Within PBE+D3(BJ), Va(In)⁰ in a sheet of BiInSe₃ (20-atom supercell) is found to have a WF of 6.1 eV.
Within DFT-PBEsol, the (100) surface of Cu3Al (Pmmn) (6.3 Å film) is found to have a WF of 4.8 eV.
Within DFT-PBEsol, a (001) slab of thorium digermanide (t ≈ 10 Å, outermost Th atoms replaced with Zr) is found to have a WF of 4.2 eV.
Within rSCAN, the (112̄0) facet of NiAuSn₂ (P3̄m1) (10.4 Å thick layer) is found to have a WF of 4.7 eV.
Within DFT-PBE, a (001) slab of lutetium monosulfide (t ≈ 11 Å, outermost Lu atoms replaced with Y) is found to have a WF of 2.5 eV.
Within DFT (LDA), the (112̄0) facet of Ni₂Cu (P3̄m1) (5.0 Å thick layer) is found to have a WF of 4.4 eV.
Within DFT-PBE, a (001) slab of Ni₃In₂Sb₂ (slab thickness of about 10 Å, indexed in the ordered cell, Ni atoms nearest the surface replaced with Au) is found to have a WF of 4.5 eV.
Within DFT-PBE, the (1 1 0) facet of rock-salt lead sulfide (10.4 Å thick layer) is found to have a WF of 4.2 eV. In the lab, PbS (Fm-3m) shows a work function of 4.8 eV.
Within PBE+D3(BJ), a two-dimensional structure of ZrTiSe₄ (P2/m) (4-layer) is found to have a WF of 5.4 eV.
Within RPBE, the (0 1 0) facet of Ti₂CSi (Pmc2₁) (9.4 Å thick layer) is found to have a WF of 4.1 eV.
Within DFT (LDA), a (101̄0) slab of Ag₃In (t ≈ 8 Å, outermost In atoms replaced with Au) is found to have a WF of 5.0 eV.
The (1 0 0) facet of FePtNi (Imm2) (5.4 Å thick layer) was studied in DFT-PBE, where its WF equals 4.6 eV.
Within PBE+D3(BJ), a two-dimensional structure of NbWMo₂S₈ (Cm) (1L) is found to have a WF of 5.8 eV.
The (0 1 0) facet of VSi (Amm2) (10.5 Å thick layer) was studied in revPBE, where its WF equals 4.0 eV.
Within DFT-PBEsol, a neutral S vacancy (next to 2 Hf and 1 Ti) in a sheet of Hf2ZrTiS8 (36-atom cell) is found to have a WF of 5.2 eV.
The (1 0 0) facet of Cu₅Al (C2/m) (19.0 Å thick layer) was studied in DFT-PBE, where its WF equals 4.9 eV.
The (112̄0) facet of titanium aluminide (P6̄m2) (7.2 Å thick layer) was studied in DFT (LDA), where its WF equals 3.6 eV.
Within r2SCAN+rVV10, a two-dimensional structure of WHfSe₄ (Cm) (1L) is found to have a WF of 5.8 eV.
Within DFT-PBE, the (1 0 0) facet of LaCeO₂Te (I4mm) (4.1 Å thick layer) is found to have a WF of 2.2 eV.
A sheet of Ge2Al2S5 (P-3m1) (2 layers) was studied in DFT-r2SCAN (remark: doubtful), where its WF equals 5.4 eV.
A (101) slab of RuNi (thickness ≈ 8 Å, indexed as {111} in the underlying cubic cell, Al substituted for the outermost Ni) was studied in DFT-PBE, where its WF equals 4.7 eV.
Within DFT-r2SCAN, the (1 1 0) facet of CrAu₄ (I4/m) (4.6 Å thick layer) is found to have a WF of 5.1 eV.
Within DFT-PBEsol, the (100) surface of orthorhombic TiNiSi (Pnma) (6.1 Å film) is found to have a WF of 4.7 eV.
The (1 1 1) facet of NaTh₃ (Pm3̄m) (14.3 Å thick layer) was studied in r2SCAN+SOC, where its WF equals 3.5 eV.
Within DFT-PBEsol, the (001) surface of Au (Fm-3m) (4.1 Å film) is found to have a WF of 5.4 eV. Measurements on it find a work function of 5.47 eV (fcc, single crystal, (001) face).
Within DFT-PBEsol, the (112̄0) facet of NiCuAl (P3m1) (8.0 Å thick layer) is found to have a WF of 4.4 eV.
Within DFT (LDA), the (112̄0) facet of GeSi₄C (P3m1) (7.2 Å thick layer) is found to have a WF of 4.8 eV.
Within DFT-PBE, the (001) surface of C54 TiSi2 (Fddd) (8.5 Å film) is found to have a WF of 3.7 eV. In the lab, TiSi2 (Fddd) shows a work function of 3.95 eV.
Within BLYP, the (111) surface of W3Ag (Pm-3m) (9.2 Å film) is found to have a WF of 4.5 eV.
Within optB88-vdW, a two-dimensional structure of Ti₃SnS₈ (P3̄m1) (1L) is found to have a WF of 6.5 eV.
A two-dimensional structure of GeSb₂Se₄ was studied in DFT-PBEsol (remark: doubtful), where its WF equals 5.5 eV.
Within PBE+D3(BJ), a sheet of TaWSe4 (C2/m) (2 layers) is found to have a WF of 5.3 eV.